Simulation summary

Rb3Na6SbAs2O12 (I222) was studied in LAK (remark: doubtful: it includes the strain energy of another functional's geometry), where its mixing energy relative to RbNa2SbO4 and RbNa2AsO4 in the I-42m structure equals 3.481 meV atom⁻¹.